HSE06 on r2SCAN geometries predicts that a Ga atom (neighbours O at 1.83, 1.86, 1.88 and 1.89 Å; nearest metal Ga at 2.85 Å; 1.79 Å from the defect) at an O vacancy (charge +1; the missing O was bonded to 3 Ga; nearest metals Ga at 1.8 Å, Ga at 1.8 Å, Ga at 1.9 Å, Ga at 3.4 Å and Ga at 3.5 Å) in amorphous Ga2O3 (remark: not checked against measurements; a learned potential made the glass; this method's Ga and In couplings were 30 to 70% too small in two measured radicals; the isotropic part lacks core polarization; this form is never the stable one in HSE06) has an isotropic hyperfine coupling a_iso of gallium-69 of 34.5 MHz, a principal value of A(⁶⁹Ga) with the smallest magnitude of 26.5 MHz, a principal value of A(⁶⁹Ga) with the second-largest magnitude of 28.9 MHz and a ⁶⁹Ga hyperfine coupling Azz (largest-magnitude principal value) of 48.2 MHz. PBE0-D3(BJ) gives the gas-phase reaction Mo(NMe2)6 + H2O → Mo(NMe2)5(OH) + HNMe2 (remark: not checked against measurements) a 298 K reaction enthalpy of -15.7 kJ mol⁻¹ and a ΔrS(298 K, 1 bar) of 63 J/(mol K). r2SCAN gives Mo on Si's site in NiSi (Pnma) (remark: not checked against measurements) a relative formation energy of Mo (most stable site = 0) under extreme Ni-rich conditions, at which a native defect forms at no energy cost of 0.15 eV, a relative formation energy of Mo (most stable site = 0) under extreme Si-rich conditions, at which a native defect forms at no energy cost of 4.36 eV and a relative formation energy of Mo (most stable site = 0) at chemical potentials midway between the two limits of 2.26 eV. harmonic transition-state theory on RPBE//rev-vdW-DF2 gives the reaction CCHCHCCHO* → CCHCHCCO* + H* on Rh(211) a log₁₀ of the forward rate constant kf (s⁻¹) at 200 °C of 4.0, a log₁₀ of the forward rate constant kf (s⁻¹) at 300 °C of 5.6, a log₁₀ of the forward rate constant kf (s⁻¹) at 400 °C of 6.8 and a log10 of the reverse rate constant in s⁻¹ at 300 °C, per site at unit coverages of 2.3. rev-vdW-DF2//r2SCAN+rVV10 predicts that the reaction O-[C4H12NSi]* + Mo(NtBu)2(NMe2)2 → O-Mo(NtBu)2(NMe2)* + [C4H12NSi]NMe2 (Mo(NtBu)2(NMe2)2 = bis(tert-butylimido)bis(dimethylamido)molybdenum) at a full inhibitor layer of bis(dimethylamino)dimethylsilane (bound by SiMe2(NMe2)2 + H* → SiC4H12N* + C2H7N; 1.8 per nm²) on amorphous Al₂O₃ film surface with an areal OH density of 7.2/nm² (1.11 nm² cell) (remark: not checked against measurements; a higher saddle may lie on the way; an unconfirmed saddle; one patch of a glass that a learned potential made; the slab has a lower form) has a transition-state energy relative to the separated reactants of 2.91 eV. r2SCAN + harmonic transition-state theory predicts that an As DB (backed by 2 Ga) near the Al₂O₃/GaAs(001) interface (As-terminated GaAs) (0.7 Å into the GaAs from interface 1, the upper As-terminated (001) face of GaAs against Al2O3, total charge 0, reaction: among the atoms of As• + H2O, a step that breaks O-H and forms As-H and Al-O) (remark: one path at one site in one model; a more direct path may be much lower; the reactants have a lower arrangement; only H's modes are counted; no tunnelling; not checked against measurements) has a kH/kD for the forward reaction at 125 °C of 4.3 and a kH/kD for the forward reaction at 400 °C of 2.4. r2SCAN gives an O atom (bonded to 1 In, 2 Ga and 1 Zn; 2.88 Å from the defect) at an O vacancy holding one H (charge +1; as H on metal; the missing O was bonded to 1 In, 1 Ga and 2 Zn; nearest metals Zn at 2.1 Å, Ga at 2.1 Å, In at 2.1 Å, Zn at 2.3 Å and Zn at 3.3 Å) in amorphous InGaZnO₄ (remark: such values missed their lab check; a learned potential made the glass) a ¹⁷O C_Q of 2.80 MHz and an electric field gradient asymmetry parameter of 0.04. transition-state theory on optB88-vdW//r2SCAN+rVV10 predicts that the reaction Mo(MeCp)(CO)2(NO) → O* + C8H7MoNO2* (Mo(MeCp)(CO)2(NO) = dicarbonyl(methylcyclopentadienyl)(nitrosyl)molybdenum) at a full inhibitor layer of bis(dimethylamino)dimethylsilane (bound by SiMe2(NMe2)2 → SiC6H17N2* + ½ H2; 2.0 per nm²), less one molecule per cell, on bare (110) face of molybdenum (1.54 nm² cell, gas at 10 Pa) (remark: not checked against measurements; from a constrained structure, not a true saddle; with estimated vibrations) has a decadic logarithm of the reverse reaction rate constant, k in s⁻¹, at 250 °C of -12.9 and a log10 of the reaction probability per impingement at T = 250 °C of 0.0.